Simulation summary

Crystal; Symmetry; Functional; Result; measured
ZnPt2O3; I-4m2; r2SCAN; "mean linear thermal expansion at 300 K in the full quasi-harmonic approximation by r2SCAN 3.8 10⁻⁶/K; share of the positive part of the expansion at 300 K that modes with a negative Grüneisen parameter cancel, by r2SCAN 19 %; ratio of the lattice thermal conductivity to the linear expansion at 300 K in r2SCAN 9.56 MW/m"; -
orthorhombic ZrSnO4; No. 65; r2SCAN; "mean linear thermal expansion at 300 K in the full quasi-harmonic approximation by r2SCAN 3.3 10⁻⁶/K; share of the positive part of the expansion at 300 K that modes with a negative Grüneisen parameter cancel, by r2SCAN 19 %; ratio of the lattice thermal conductivity to the linear expansion at 300 K in r2SCAN 9.16 MW/m"; -
rhombohedral Ti3B4N; No. 166; r2SCAN; "mean linear thermal expansion at 300 K in the full quasi-harmonic approximation by r2SCAN 6.1 10⁻⁶/K; share of the positive part of the expansion at 300 K that modes with a negative Grüneisen parameter cancel, by r2SCAN 0.00 %; lowest thermal expansion in any direction at 300 K by r2SCAN 5.4 10⁻⁶/K; highest thermal expansion in any direction at 300 K by r2SCAN 7.1 10⁻⁶/K"; -
rhombohedral LiCa3Al6O12; No. 160; r2SCAN; "mean linear thermal expansion at 300 K in the full quasi-harmonic approximation by r2SCAN 3.9 10⁻⁶/K; share of the positive part of the expansion at 300 K that modes with a negative Grüneisen parameter cancel, by r2SCAN 29 %"; -
cubic ScTiCoZn; No. 216; r2SCAN; "mean linear thermal expansion at 300 K in the full quasi-harmonic approximation by r2SCAN 10.6 10⁻⁶/K; share of the positive part of the expansion at 300 K that modes with a negative Grüneisen parameter cancel, by r2SCAN 0.00 %; estimated high-temperature thermal pressure coefficient by r2SCAN 3.41 MPa/K"; -
spinel MgCo2O4; -; r2SCAN; "mean linear thermal expansion at 300 K in the full quasi-harmonic approximation by r2SCAN 4.6 10⁻⁶/K; share of the positive part of the expansion at 300 K that modes with a negative Grüneisen parameter cancel, by r2SCAN 5 %; ratio of the lattice thermal conductivity to the linear expansion at 300 K in r2SCAN 14.24 MW/m"; -
rhombohedral Cr2ZrVO6; No. 146; r2SCAN; "mean linear thermal expansion at 300 K in the full quasi-harmonic approximation by r2SCAN 4.9 10⁻⁶/K; share of the positive part of the expansion at 300 K that modes with a negative Grüneisen parameter cancel, by r2SCAN 3 %; ratio of the lattice thermal conductivity to the linear expansion at 300 K in r2SCAN 3.18 MW/m"; -
cubic Ni3Zn; No. 221; r2SCAN; "mean linear thermal expansion at 300 K in the full quasi-harmonic approximation by r2SCAN 13.2 10⁻⁶/K; share of the positive part of the expansion at 300 K that modes with a negative Grüneisen parameter cancel, by r2SCAN 0.00 %; product of Young's modulus and the square of r2SCAN's mean linear expansion at 300 K 31.0 J/(m³ K²)"; -
monoclinic CaThTa2O8; No. 5; r2SCAN; "mean linear thermal expansion at 300 K in the full quasi-harmonic approximation by r2SCAN 10.1 10⁻⁶/K; share of the positive part of the expansion at 300 K that modes with a negative Grüneisen parameter cancel, by r2SCAN 0.00 %; lowest thermal expansion in any direction at 300 K by r2SCAN -3.6 10⁻⁶/K; highest thermal expansion in any direction at 300 K by r2SCAN 18.8 10⁻⁶/K"; -
hexagonal TiO; No. 189; r2SCAN; "mean linear thermal expansion at 300 K in the full quasi-harmonic approximation by r2SCAN 6.9 10⁻⁶/K; share of the positive part of the expansion at 300 K that modes with a negative Grüneisen parameter cancel, by r2SCAN 0.00 %"; TiO (cubic, Fm-3m): linear thermal expansion coefficient = 9 10⁻⁶/K
orthorhombic GaAsO4; No. 65; r2SCAN; "mean linear thermal expansion at 300 K in the full quasi-harmonic approximation by r2SCAN 8.7 10⁻⁶/K; share of the positive part of the expansion at 300 K that modes with a negative Grüneisen parameter cancel, by r2SCAN 0.00 %; ratio of the lattice thermal conductivity to the linear expansion at 300 K in r2SCAN 3.78 MW/m"; -
NdBO3; Pnma; r2SCAN; "mean linear thermal expansion at 300 K in the full quasi-harmonic approximation by r2SCAN 12.6 10⁻⁶/K; share of the positive part of the expansion at 300 K that modes with a negative Grüneisen parameter cancel, by r2SCAN 0.00 %; lowest thermal expansion in any direction at 300 K by r2SCAN 7.4 10⁻⁶/K; highest thermal expansion in any direction at 300 K by r2SCAN 18.4 10⁻⁶/K; spread of the thermal expansion among the three axes at 300 K by r2SCAN 11.0 10⁻⁶/K; thermal expansion along the least expanding axis at 300 K by r2SCAN 7.4 10⁻⁶/K"; -
orthorhombic CaPd3O6; No. 65; r2SCAN; "mean linear thermal expansion at 300 K in the full quasi-harmonic approximation by r2SCAN 6.6 10⁻⁶/K; share of the positive part of the expansion at 300 K that modes with a negative Grüneisen parameter cancel, by r2SCAN 1 %; ratio of the lattice thermal conductivity to the linear expansion at 300 K in r2SCAN 6.31 MW/m"; -
tetragonal FeCo4Ir; No. 123; r2SCAN; "mean linear thermal expansion at 300 K in the full quasi-harmonic approximation by r2SCAN 7.8 10⁻⁶/K; share of the positive part of the expansion at 300 K that modes with a negative Grüneisen parameter cancel, by r2SCAN 0.00 %; thermal stress on silicon for each kelvin (from the expansion by r2SCAN) 1.94 MPa/K"; -
post-perovskite CaPtO3; -; r2SCAN; "mean linear thermal expansion at 300 K in the full quasi-harmonic approximation by r2SCAN 7.6 10⁻⁶/K; share of the positive part of the expansion at 300 K that modes with a negative Grüneisen parameter cancel, by r2SCAN 0.00 %; ratio of the lattice thermal conductivity to the linear expansion at 300 K in r2SCAN 3.58 MW/m"; -
tetragonal NiCuAl2; No. 123; r2SCAN; "mean linear thermal expansion at 300 K in the full quasi-harmonic approximation by r2SCAN 13.9 10⁻⁶/K; share of the positive part of the expansion at 300 K that modes with a negative Grüneisen parameter cancel, by r2SCAN 0.00 %"; -
tetragonal TiIrSbO6; No. 102; r2SCAN; "mean linear thermal expansion at 300 K in the full quasi-harmonic approximation by r2SCAN 3.4 10⁻⁶/K; share of the positive part of the expansion at 300 K that modes with a negative Grüneisen parameter cancel, by r2SCAN 11 %; ratio of the lattice thermal conductivity to the linear expansion at 300 K in r2SCAN 5.35 MW/m"; -
tetragonal CrNi; No. 123; r2SCAN; "mean linear thermal expansion at 300 K in the full quasi-harmonic approximation by r2SCAN 12.4 10⁻⁶/K; share of the positive part of the expansion at 300 K that modes with a negative Grüneisen parameter cancel, by r2SCAN 0.00 %"; -
NiZr(BO3)2; R-3; r2SCAN; "mean linear thermal expansion at 300 K in the full quasi-harmonic approximation by r2SCAN 5.8 10⁻⁶/K; share of the positive part of the expansion at 300 K that modes with a negative Grüneisen parameter cancel, by r2SCAN 1 %"; -
monoclinic Lu2MoO6; No. 13; r2SCAN; "mean linear thermal expansion at 300 K in the full quasi-harmonic approximation by r2SCAN 8.0 10⁻⁶/K; share of the positive part of the expansion at 300 K that modes with a negative Grüneisen parameter cancel, by r2SCAN 0.00 %"; -
Heusler MgNi2Sb; -; r2SCAN; "mean linear thermal expansion at 300 K in the full quasi-harmonic approximation by r2SCAN 28.8 10⁻⁶/K; share of the positive part of the expansion at 300 K that modes with a negative Grüneisen parameter cancel, by r2SCAN 0.00 %"; -
cubic ordered Mg0.5Zn0.5Cu; No. 225; r2SCAN; "mean linear thermal expansion at 300 K in the full quasi-harmonic approximation by r2SCAN 24.7 10⁻⁶/K; share of the positive part of the expansion at 300 K that modes with a negative Grüneisen parameter cancel, by r2SCAN 0.00 %"; -
MgCu3; P63/mmc; r2SCAN; "mean linear thermal expansion at 300 K in the full quasi-harmonic approximation by r2SCAN 20.5 10⁻⁶/K; share of the positive part of the expansion at 300 K that modes with a negative Grüneisen parameter cancel, by r2SCAN 0.00 %"; -
trigonal Y3Th6N8; No. 162; r2SCAN; "mean linear thermal expansion at 300 K in the full quasi-harmonic approximation by r2SCAN 8.3 10⁻⁶/K; share of the positive part of the expansion at 300 K that modes with a negative Grüneisen parameter cancel, by r2SCAN 0.00 %; thermal pressure coefficient from 300 to 1000 K by r2SCAN 3.79 MPa/K"; -